{"formula": "amorphous Si3N4 with areal densities of 4.3 × 10¹⁴ NH2/cm² and 4.3 × 10¹⁴ NH/cm²", "case": "Br atom (in Br3Hf; bonded to Hf) of reacted HfBr4 (split into Br3Hf (on N) and Br (on Si)), θ = 0.86 nm⁻²", "xc": "HSE06 ΔSCF on r2SCAN+rVV10 geometries", "remark": "its lab check passed, but had no case like this; one small patch, and a learned potential made the glass; the surface is metastable, as it has a lower form; other products may be lower", "core-level Br 3d5/2 binding energy (from the vacuum level of the adsorbate-free surface, calibrated to one measured line) [eV]": 72.65}
{"formula": "HfO2(-111) (monoclinic, hydroxylated, 2.3 terminal OH nm⁻² + 2.3 bridging OH nm⁻²)", "case": "Br atom (in Br2Hf; bonded to Hf) of the adsorbed product of the step O-H* + O-HfBr3* → (O)2HfBr2* + HBr (earlier: HfBr4 binds at O-H and loses Br as HBr), θ = 0.76 nm⁻²", "xc": "r2SCAN ΔSCF on r2SCAN+rVV10 geometries", "remark": "its lab check passed, but had no case like this; the product may have lower forms", "core-level Br 3d5/2 binding energy (from the vacuum level of the adsorbate-free surface, calibrated to one measured line) [eV]": 73.88}
{"formula": "bare Rh(111)", "case": "Br atom (bonded to 3 Rh of the surface) of reacted HBr (split into Br (on Rh) and H (on Rh)), coverage 1.01 per nm²", "xc": "PBEsol ΔSCF on r2SCAN+rVV10 geometries", "remark": "other products may be lower", "core-level Br 3d5/2 binding energy (from the Fermi level, calibrated to one measured line) [eV]": 69.20}
{"formula": "Ru(0001), with a quarter layer of O in hcp hollows (2×2)", "case": "Br atom (bonded to H, and to Ru of the surface; donating an H bond to O) of intact adsorbed HBr, coverage 0.99 per nm²", "xc": "r2SCAN ΔSCF on r2SCAN+rVV10 geometries", "remark": "at best metastable, as a reacted form is lower", "core-level Br 3d5/2 binding energy (from the Fermi level, calibrated to one measured line) [eV]": 70.52}